{"compound": "N-decorated O vacancy near the interface of amorphous Al2O3 on amorphous InGaZnO4", "system": "0.2 Å into the amorphous InGaZnO4 from interface 1", "method": "DFT (r2SCAN)", "remark": "one site in one model; one charge is only metastable; the glass itself may hold the carrier; the defect moves or rebonds away from this site; includes a wider rearrangement of the stack; its depth differs with its charge; the same calculation in HSE06 missed its lab check", "+5/+4 CTL referenced to the VBM of amorphous InGaZnO4 [eV]": 2.16}